First-principles data

Formula, Functional, Result
"coincidence site lattice grain boundary in molybdenum (Σ = 17, (334) boundary plane)", PET-MAD (a learned potential), boundary energy 1.80 J/m²; excess volume 0.150 Å
Σ5 coincidence-site-lattice (100) twist boundary in copper, "r2SCAN (VASP, on a learned potential's structure, coarse mesh)", boundary energy 0.908 J/m²
Ru (11-21) grain boundary, PET-MAD (a learned potential), boundary energy 0.68 J/m²; excess volume 0.0357 Å
a Σ17(223) grain boundary in Rh, PET-MAD (a learned potential), boundary energy 1.00 J/m²; excess volume 0.193 Å